First-principles data

| Crystal | System | Theory | Remark | Result |
|---|---|---|---|---|
| a-Ga-Zn-O (cation ratio Ga:Zn = 1:2) | Zn atom (bonded to 4 O; 3.87 Å from the defect) at an O vacancy (charge +2; the missing O was bonded to 4 Zn; nearest metals Zn at 2.4 Å, Zn at 2.5 Å, Zn at 2.7 Å, Zn at 2.8 Å and Zn at 3.2 Å) | LAK on r2SCAN geometries | such values missed their lab check; a learned potential made the glass | QCC C_Q for Zn-67 32.1 MHz |
| amorphous oxide with a metal composition of In:Ga:Zn = 1:3:6 | Zn atom (bonded to 4 O at 1.93 to 2.02 Å), defect-free, quenched sample 8 | LAK on r2SCAN geometries | such values missed their lab check; a learned potential made the glass | QCC C_Q for Zn-67 14.8 MHz |
| a-In-Zn-O (cation ratio In:Zn = 1:2) | Zn atom (with a share of the trapped electrons; neighbours O at 1.97, 2.03 and 2.06 Å; nearest metal In at 2.64 Å; 1.96 Å from the defect) at an O vacancy with one H 4.2 Å away (charge -1; as H on metal; the missing O was bonded to 2 In and 2 Zn; the metals nearest to the vacant site are In at 1.6 Å, Zn at 2.0 Å, Zn at 2.5 Å, In at 3.1 Å and Zn at 3.3 Å) | DFT (r2SCAN) | such values missed their lab check; a learned potential made the glass; it may ionize in a larger cell; metals trap two of the electrons, and in HSE06 such forms are almost never as stable as charge +1 | QCC C_Q for Zn-67 -13.7 MHz; quadrupole asymmetry parameter η 0.67 |
| a-Ga-Zn-O (cation ratio Ga:Zn = 1:5) | Zn atom (bonded to 4 O at 1.94 to 2.23 Å), defect-free, quenched sample 3 | r2SCAN with semicore states | such values missed their lab check; a learned potential made the glass | QCC C_Q for Zn-67 22.2 MHz |
| amorphous In-Zn oxide (In:Zn = 1:5) | Zn atom (bonded to 4 O at 1.92 to 2.17 Å), defect-free, quenched sample 4 | LAK on r2SCAN geometries | such values missed their lab check; a learned potential made the glass | QCC C_Q for Zn-67 33.3 MHz |
| amorphous In-Ga-Zn oxide (In:Ga:Zn = 2:1:3) | Zn atom (bonded to 4 O; 2.79 Å from the defect) at an O vacancy (charge 0; the missing O was bonded to 3 In and 1 Zn; nearest metals In at 1.9 Å, Zn at 2.3 Å, In at 2.4 Å, In at 2.5 Å and Zn at 2.8 Å) | DFT (r2SCAN) | such values missed their lab check; a learned potential made the glass; it may ionize in a larger cell | QCC C_Q for Zn-67 21.1 MHz; quadrupole asymmetry parameter η 0.49 |
| amorphous In-Zn oxide (In:Zn = 1:3) | Zn atom (bonded to 4 O; 3.23 Å from the defect) at interstitial H (charge -1; as a hydroxyl; nearest metals Zn at 2.4 Å, Zn at 2.9 Å, In at 2.9 Å, Zn at 2.9 Å and In at 3.0 Å) | LAK on r2SCAN geometries | such values missed their lab check; a learned potential made the glass; it may ionize in a larger cell; metals trap two of the electrons, and in HSE06 such forms are almost never as stable as charge +1; includes a lasting rearrangement of the glass | QCC C_Q for Zn-67 26.4 MHz |
| amorphous In-Ga-Zn oxide (In:Ga:Zn = 1:1:2) | Zn atom (bonded to 4 O; 3.95 Å from the defect) at an O vacancy holding one H (charge +1; as H on metal; the missing O was bonded to 1 In, 1 Ga and 2 Zn; nearest metals Ga at 1.8 Å, Zn at 2.2 Å, In at 2.5 Å, Zn at 2.9 Å and Ga at 3.2 Å) | DFT (r2SCAN) | such values missed their lab check; a learned potential made the glass | QCC C_Q for Zn-67 27.2 MHz; quadrupole asymmetry parameter η 0.34 |
| a-Ga-Zn-O (cation ratio Ga:Zn = 1:1) | Zn atom (bonded to 4 O at 1.90 to 2.01 Å), defect-free, quenched sample 3 | r2SCAN with semicore states | such values missed their lab check; a learned potential made the glass | QCC C_Q for Zn-67 19.5 MHz |
| amorphous oxide with a metal composition of In:Ga:Zn = 2:1:2 | Zn atom (bonded to 4 O; 3.21 Å from the defect) at an O vacancy (charge 0; the missing O was bonded to 2 In and 1 Zn; nearest metals In at 1.9 Å, Zn at 2.3 Å, Zn at 2.6 Å, In at 2.7 Å and Zn at 3.2 Å) | DFT (r2SCAN) | such values missed their lab check; a learned potential made the glass; it may ionize in a larger cell | QCC C_Q for Zn-67 -24.7 MHz; quadrupole asymmetry parameter η 0.45 |
| amorphous oxide with a metal composition of In:Ga:Zn = 1:1:4 | Zn atom (bonded to 4 O; 3.89 Å from the defect) (the lower in coupling of 2 such) at an O vacancy with one H 4.2 Å away (charge -1; as H on metal; the missing O was bonded to 1 In and 3 Zn; the metals nearest to the vacant site are Ga at 1.5 Å, In at 1.8 Å, Zn at 2.5 Å, Zn at 2.6 Å and Zn at 3.3 Å) | HSE06 on r2SCAN geometries | such values missed their lab check; a learned potential made the glass; metals trap two of the electrons, and in HSE06 such forms are almost never as stable as charge +1 | QCC C_Q for Zn-67 -23.6 MHz |
| amorphous Ga-Zn oxide (Ga:Zn = 2:1) | Zn atom (bonded to 3 O and 1 H; to 4 O without the defect; 1.65 Å from the defect) at an O vacancy holding one H (charge -1; as H on metal; the missing O was bonded to 2 Ga and 1 Zn; nearest metals Zn at 1.8 Å, Ga at 1.8 Å, Ga at 2.4 Å, Ga at 3.0 Å and Ga at 3.2 Å) | DFT (r2SCAN) | such values missed their lab check; a learned potential made the glass; it may ionize in a larger cell; metals trap two of the electrons; the sign means little, as η is near 1 | QCC C_Q for Zn-67 13.7 MHz; quadrupole asymmetry parameter η 0.90 |